Simulation summary

crystal & functional & remark & result \\
\hline
a-Al₂O₃ with a NiPd metal gate & r2SCAN with HSE06 band edges & a learned potential made the glass; doubtful & hole injection barrier 3.58 eV \\
orthorhombic YGe₃(001) on top of monoclinic SrAl₄O₇(110) & r2SCAN+rVV10 with HSE06 band edges & this method failed a lab check: a barrier's change between two metals on one substrate & electron injection barrier 1.72 eV; hole injection barrier 3.87 eV \\
a-Hf₀.₉Ca₀.₁O₁.₉/Si insulator-semiconductor interface & dielectric-dependent PBE0 & a learned potential made the glass; this method failed its lab check & calculated energy gap of the insulator 6.235 eV \\
cubic SrPd₂(111) on a rhombohedral ZnGeO₃(0001) substrate & r2SCAN+rVV10 & this method failed a lab check: work of separation & ideal work of separation (W_sep) 1.50 J m⁻² \\
rhombohedral CaPtF₆(011̄2) on a trigonal GaPO₄(101̄0) substrate & r2SCAN+rVV10 & - & shortest interatomic distance across the interface 1.90 Å \\
hexagonal Ta₂AlC(0001) on top of cubic GaSb(110) & r2SCAN+rVV10 with HSE06 band edges & this method failed a lab check: a barrier's change between two metals on one substrate & electron injection barrier 0.20 eV; hole injection barrier 0.41 eV \\
orthorhombic LaScO₃(100) on a fcc Pd(110) substrate & r2SCAN+rVV10 & an idealized interface; this method failed its lab check & ion-clamped inverse interfacial capacitance C_i⁻¹ 0.6 m²/F; clamped-ion equivalent oxide thickness change ΔEOT 0.2 Å \\
TaN(112̄0) (P6̄m2) on an orthorhombic ScAlN₂(100) [wurtzite (11-20)] substrate & r2SCAN+rVV10 & this method failed a lab check: work of separation & ideal work of separation (W_sep) 2.78 J m⁻² \\
a-HfO₂ with a crystalline TaWN₂ metal gate & r2SCAN with HSE06 band edges & a learned potential made the glass; doubtful & hole injection barrier 3.669 eV \\
bcc Nb(110) on a h-YInO₃(112̄0) substrate & r2SCAN+rVV10 & - & shortest interatomic distance across the interface 2.01 Å; potential step due to the interface dipole 1.26 eV \\
a-ZrO₂ with a La₃Sc metal gate & r²SCAN & a learned potential made the glass; this method failed a lab check: effective work function on HfO₂ & EWF 3.582 eV \\
a-HfSiO₄ with a BeSb metal gate & r²SCAN & a learned potential made the glass; this method failed a lab check: effective work function on HfO₂ & EWF 4.105 eV \\
vertical MoSeTe/PtSe₂ heterostructure of monolayers & r2SCAN+rVV10 with HSE06 band edges & - & conduction band offset E_c(top layer) − E_c(bottom layer) 0.551 eV \\
ZrRh₃ contact to AlN(101̄0) & r²SCAN & - & areal energy density of the interface 1.99 J m⁻² \\
film of Pt(001) on sinoite-type Si₂N₂O(110) & r2SCAN+rVV10 & this method failed its lab check & separation work 2.13 J m⁻²; work of adhesion (limited to the metal's work of cohesion) 2.13 J m⁻²; angle of contact 98 deg \\
β-Al0.25Ga1.75O3/β-Al0.75In0.25GaO3 on β-Al0.75In0.25GaO3(001) & a dielectric-dependent hybrid + spin-orbit coupling & this method failed a lab check: barrier for holes & valence band offset E_v(first layer) − E_v(second layer) 0.011 eV \\
monolayer SnSe2 on VS2 & r2SCAN+rVV10 & - & unrelaxed interfacial cleavage energy 0.269 J m⁻²; interfacial spacing 3.295 Å; WF of the contact 5.668 eV; vacuum-level shift ΔE_vac upon sheet adsorption -0.165 eV \\
amorphous Si0.9Y0.1O1.95 on Ge & r2SCAN with hybrid band edges & a learned potential made the glass; this method failed its lab check & conduction-edge offset (insulator relative to the semiconductor) 4.234 eV; valence-edge offset (hole barrier) 4.007 eV \\
Fm-3m ZrO2(111) on Fm-3m LaP(100) & r2SCAN+rVV10 & - & ideal work of separation (W_sep) 0.83 J m⁻²; shortest interatomic distance across the interface 2.33 Å; potential step due to the interface dipole 0.41 eV \\
film of rock-salt HoN(100) on cubic LaAlO₃(100) & r2SCAN+rVV10 with HSE06 band edges & 4f levels left out & valence band offset E_v(film) − E_v(substrate) 3.14 eV; conduction band offset E_c(film) − E_c(substrate) -0.89 eV \\
Au(001) on ZnAl2O4(001) (spinel structure) & r2SCAN+rVV10 & - & interfacial separation 2.60 Å \\
MoS2 on SbI3 & r2SCAN+rVV10 with HSE06 band edges & this method failed a lab check: barrier for holes & valence band offset E_v(bottom layer) − E_v(top layer) -0.227 eV \\
Pnma YF3(010) on Imma Zn2SnO4(100) [spinel (110)] & r2SCAN+rVV10 & - & ideal work of separation (W_sep) 0.83 J m⁻²; shortest interatomic distance across the interface 1.97 Å; potential step due to the interface dipole 0.28 eV \\
fcc Cu(110) on a cubic GaSb(110) substrate & r2SCAN+rVV10 & - & shortest interatomic distance across the interface 2.45 Å; potential step due to the interface dipole 0.25 eV \\